With r2SCAN+D3(BJ), we obtain for a neutral Mo-on-Ta antisite (site 2 of 3) in Ta3MoS7Se (R3m) (36-atom cell) a mean outward displacement of first-shell atoms from the defect site of -0.033 Å and a largest host-atom relaxation distance of 0.036 Å.
With r²SCAN, we obtain for neutral antisite Ta on the vanadium sublattice (site 2 of 2) in vanadium hafnium tantalum carbide VHfTaC3 (P3m1, No. 156) (48-atom supercell) a mean outward displacement of first-shell atoms from the defect site of 0.044 Å and a largest host-atom relaxation distance of 0.142 Å.
With r²SCAN, we obtain for neutral antisite Hf on the Zr sublattice in Hf-Zr-Mn compound Hf6Zr2Mn (P-62m, No. 189) (27-atom supercell) a mean outward displacement of first-shell atoms from the defect site of -0.011 Å and a largest host-atom relaxation distance of 0.013 Å.
With r²SCAN, we obtain for neutral antisite Al on the Pd sublattice (next to 4 Pd and 8 Pt) in Pt-Pd-Al compound Pt4Pd3Al (I4/mmm, No. 139) (32-atom supercell) a mean outward displacement of first-shell atoms from the defect site of -0.032 Å and a largest host-atom relaxation distance of 0.046 Å.